Computed values

Formula & Method & Hirshfeld charge at the W center of the product [e] & Hirshfeld charge at the Si center of the product [e] \\
\hline
the gas-phase insertion WF6 + SiHCl → W(SiHClF)F5 & ωB97X-D3(BJ) & 0.82 & 0.34 \\
the gas-phase addition W((CH3)3CN)2(N(CH3)2)2 + SiH2Cl2 → W(SiH2ClNC(CH3)3)((CH3)3CN)(N(CH3)2)2Cl & ωB97X-D3(BJ) & 0.67 & 0.34 \\